Simulation summary

Mn2InGa [P4/mmm]; rev-vdW-DF2; magnetic moment: 1.2 μB/atom
Ba3MoO6 [C2/m], +2% (010) biaxial strain; PBEsol; computed band gap: 2.0 eV
w-boron nitride, +1% (11-20) biaxial strain, out-of-plane dimension fixed; HSE06+BSE; binding energy of the lowest direct exciton: 0.539 eV; energy of the lowest bright exciton: 9.341 eV; refractive index at 589 nm with excitons: 2.200 [measured: unstrained BN (cubic, F-43m): refractive index 2.11 (at 500 nm, 298 K); unstrained BN (hBN, P63/mmc): exciton binding energy 149 meV (single crystal, optical absorption and cathodoluminescence)]
LaCoAl5 [P4/mmm], at p = 6 GPa; MACE-MPA-0 (machine-learned potential) (remark: without LO-TO splitting); highest zone-center phonon: 395 cm-1
CuAlSn2O6 [R3], at p = 4 GPa; HSEsol (remark: doubtful); computed band gap: 1.2 eV
Cd5MgSe3Te3 [P3m1]; HSE06; electron effective mass: 0.12 m_e
BaCaCuAl [R3m]; HSE06; formation energy: -0.1 eV/atom
Lu2SiSe [P4/mmm]; r²SCAN; resistivity at 300 K: 19 μΩ cm